Calculated properties

We ran OFR2 on tetragonal Hf5Zn3 (#123) ((001) biaxial strain, ε = -3%) (remark: doubtful: the k-mesh, or the interpolation on it, may be too coarse) and found that its DOS within ~0.2 eV of EF is 0.620 states/eV per atom.
We ran HSEsol on tetragonal MgPd5Sn (#123) and found that its volume is 16.4 Å^3/atom.
We ran DFT (LDA) on orthorhombic Pt2NiCuAl6 (#38) (remark: doubtful: it includes the strain energy of another functional's geometry) and found that its E_form is -0.59 eV per atom.
When tetragonal Pb2ZrO2Se2 (#139) (+2% uniaxial deformation along [110]) is calculated with SOGGA, the electron band mass is 0.24 mₑ.
We ran r2SCAN-L on tetragonal TiRhCu2 (#139) (-3% uniaxial deformation along [100]) and found that its DOS within ~0.2 eV of EF is 0.422 states/eV per atom and its avg. Fermi velocity vF is 3.713 10⁵ m/s.
When cubic Li3Mg (#225) is calculated with DFT-HSE06, the DOS within ~0.2 eV of EF is 0.451 states/eV per atom and the avg. Fermi velocity vF is 8.651 10⁵ m/s.
We ran DFT-r2SCAN on monoclinic Y2O3 and found that its orientationally averaged effective hole mass (harmonic average) is 1.357 mₑ and its 50th-percentile optical transition energy is 9.428 eV.
We ran MACE-MPA-0 (machine-learned potential) on tetragonal Ti5WCu4 (#123) and found that its E_form is -0.06 eV per atom.
When orthorhombic Mg3YLu2Pd2Au (#38) is calculated with PET-OMat-S (machine-learned potential), the Voigt–Reuss–Hill shear modulus is 18.19 GPa, the Hill-averaged Young's modulus is 50.28 GPa, the Poisson's ratio (Hill) is 0.382, the longitudinal wave velocity of the polycrystalline aggregate is 3.479 km/s, the speed of sound (shear waves, polycrystal) is 1.520 km/s and the θD^el is 183.5 K.
We ran DFT-PBEsol on monoclinic Li2UO3 (#12) and found that its E_form is -2.45 eV per atom.
We ran optB88-vdW on monoclinic Si6H14O5 (#5) (P = 3 GPa) and found that its electron band mass is 1.02 mₑ.
When CrFe4Rh (F-43m) (+2.25% biaxial strain in the (001) plane) is calculated with DFT (LDA) (remark: doubtful), the volume is 11.3 Å^3/atom.
When rhombohedral SrBiFeNbO6 (#146) (under biaxial strain of -2.25% in the (0001) plane, other dimensions fixed) is calculated with PBE0-1/3, the magnetic moment is 0.40 μB per atom.
We ran vdW-DF on orthorhombic CaZrO3 (#38) and found that its electron band mass is 1.16 mₑ.
When HfZrS2Se2 (Pm) is calculated with r2SCAN+rVV10, the D_calc is 5.669 g/cm^3 and the average nearest-neighbor distance is 2.587 Å.
We ran HSE12s on monoclinic MgGa (#12) (+1.6% uniaxial deformation along [001]) and found that its theoretical E_gap is 0.00 eV.
When orthorhombic BaMn2NP (#63) (P = 2.5 GPa) is calculated with DFT-PBEsol (remark: not the ground state), the theoretical E_gap is 0.00 eV.
We ran DFT-r2SCAN on monoclinic Pd2NiSi4 (#12) (+0.8% uniaxial deformation along [100]) and found that its DOS within ~0.2 eV of EF is 0.323 states/eV per atom, its strain-induced change in total energy is 0.273 meV per atom and its tension-positive uniaxial stress is 0.832 GPa.
Experimentally, Na4MgSi2Se6 (C2) has a density of 3.506 g/cm³ (monoclinic, from X-ray cell). We ran DFT-HSE06 on monoclinic Na4MgSi2Se6 (#5) and found that its a-axis length is 7.660 Å, its length of lattice vector b is 11.85 Å, its cell length c is 7.069 Å, its D_calc is 3.491 g/cm^3, its average nearest-neighbor distance is 2.523 Å and its β (conventional cell) is 106.7 degrees.
When rhombohedral Mg4AuCu2Ga (#166) is calculated with DFT-r2SCAN, the DOS within ~0.2 eV of EF is 0.259 states/eV per atom.
When tetragonal B7NP6 (#119) is calculated with PET-OMat-S (machine-learned potential), the lowest optical phonon frequency at Γ (imaginary shown as negative) is 34.05 1/cm.
When monoclinic Au3GaSbBi (#11) is calculated with DFT-PBEsol, the volume is 21.6 Å^3/atom.
We ran DFT-HSE06 on BeMnS2 (I-42d) (at 1.5 GPa) and found that its theoretical E_gap is 3.85 eV.
We ran DFT-HSE06 on tetragonal NpPd2Ge2 (#139) and found that its DOS within ~0.2 eV of EF is 0.424 states/eV per atom, its spin polarization around the Fermi energy is -9.93 % and its largest on-site spin moment is 3.914 Bohr magnetons.
We ran RPA@r2SCAN on TaCo3 (R-3m) and found that its E_form is -0.14 eV per atom.
We ran LDA (VWN) on cubic Li7Cu (#225) and found that its theoretical E_gap is 0.00 eV.
When chalcopyrite CuBS2 is calculated with PET-MAD-S 1.6 (machine-learned potential), the volume is 14.1 Å^3/atom.
We ran DFT (LDA) on orthorhombic Al5GaP5As (#25) and found that its theoretical E_gap is 1.39 eV.
When tetragonal ThRhAs (#111) is calculated with DFT-r2SCAN, the D_calc is 9.743 g/cm^3, the average nearest-neighbor distance is 2.738 Å, the a-axis length is 6.749 Å and the cell length c is 6.133 Å.
When hexagonal Cr5Ge3C (#193) (-2.4% uniaxial deformation along [0001]) is calculated with DFT-PBEsol, the magnetic moment is 0.32 μB per atom.
When orthorhombic Mn2Fe3Zn3 (#47) is calculated with DFT-r2SCAN, the DOS within ~0.2 eV of EF is 0.563 states/eV per atom, the spin polarization around the Fermi energy is -50.48 % and the largest on-site spin moment is 3.475 Bohr magnetons.
We ran DFT-r2SCAN on tetragonal Mn2CoSi (#139) (remark: doubtful) and found that its DOS within ~0.2 eV of EF is 0.314 states/eV per atom, its spin polarization around the Fermi energy is 97.46 %, its largest on-site spin moment is 3.417 Bohr magnetons and its orbital moment of the most magnetic element is 0.021 Bohr magnetons.